Computed values

* Na2UHfN4 (P2/m): r²SCAN mean Bader charge on sodium atoms 0.85 e, mean Bader charge on uranium atoms 2.48 e, mean Bader charge on hafnium atoms 2.40 e, mean Bader charge on nitrogen atoms -1.64 e
* RbCaHgBr5 (C2/c): r2SCAN+rVV10 mean Bader charge on rubidium atoms 0.86 e, mean Bader charge on calcium atoms 1.57 e, mean Bader charge on mercury atoms 0.72 e, mean Bader charge on bromine atoms -0.63 e
* NbCrRuZn (F-43m): r²SCAN mean Bader charge on niobium atoms 0.87 e, mean Bader charge on chromium atoms 0.41 e, mean Bader charge on ruthenium atoms -1.18 e, mean Bader charge on zinc atoms -0.10 e
* KEuP3O9 (P-6c2): r²SCAN mean Bader charge on potassium atoms 0.90 e, mean Bader charge on europium atoms 1.70 e, mean Bader charge on phosphorus atoms 3.87 e, mean Bader charge on oxygen atoms -1.58 e
* LiPbClF2 (Cmcm): r²SCAN mean Bader charge on lithium atoms 0.92 e, mean Bader charge on lead atoms 1.52 e, mean Bader charge on chlorine atoms -0.75 e, mean Bader charge on fluorine atoms -0.84 e
* La4ZnGeO (Cmcm): r²SCAN mean Bader charge on lanthanum atoms 1.28 e, mean Bader charge on zinc atoms -1.69 e, mean Bader charge on germanium atoms -2.00 e, mean Bader charge on oxygen atoms -1.45 e
* C6H18N4O6 (P21/c): r2SCAN+rVV10 mean Bader charge on carbon atoms 0.12 e, mean Bader charge on hydrogen atoms 0.19 e, mean Bader charge on oxygen atoms -0.58 e, mean Bader charge on nitrogen atoms -0.15 e
* CsHgAsS3 (P21/c): r2SCAN+rVV10 mean Bader charge on cesium atoms 0.84 e, mean Bader charge on mercury atoms 0.54 e, mean Bader charge on arsenic atoms 0.79 e, mean Bader charge on sulfur atoms -0.72 e
* MgNiMnF6 (P-31c): r2SCAN+U mean Bader charge on magnesium atoms 1.79 e, mean Bader charge on nickel atoms 1.48 e, mean Bader charge on manganese atoms 1.69 e, mean Bader charge on fluorine atoms -0.83 e
* cubic HfO2 (Fm-3m): r²SCAN mean Bader charge on hafnium atoms 2.77 e, mean Bader charge on oxygen atoms -1.39 e
* NaAtO2F2 (Cmcm): r²SCAN mean Bader charge on sodium atoms 0.91 e, mean Bader charge on astatine atoms 2.86 e, mean Bader charge on oxygen atoms -1.13 e, mean Bader charge on fluorine atoms -0.75 e
* NaYbF4 (P1): r²SCAN mean Bader charge on sodium atoms 0.91 e, mean Bader charge on ytterbium atoms 2.35 e, mean Bader charge on fluorine atoms -0.82 e
* Ti2Ni3Ir3 (Pmmm): r²SCAN mean Bader charge on titanium atoms 1.57 e, mean Bader charge on nickel atoms -0.14 e, mean Bader charge on iridium atoms -0.90 e
* LaCu6Zn6 (Immm): r²SCAN mean Bader charge on lanthanum atoms 1.45 e, mean Bader charge on copper atoms -0.26 e, mean Bader charge on zinc atoms 0.02 e
* TiNiPt3 (C2/m): r²SCAN mean Bader charge on titanium atoms 1.63 e, mean Bader charge on nickel atoms 0.26 e, mean Bader charge on platinum atoms -0.63 e
* ordered PbTe0.8Se0.2 (I4/mmm): r2SCAN+rVV10 mean Bader charge on lead atoms 0.80 e, mean Bader charge on tellurium atoms -0.76 e, mean Bader charge on selenium atoms -0.96 e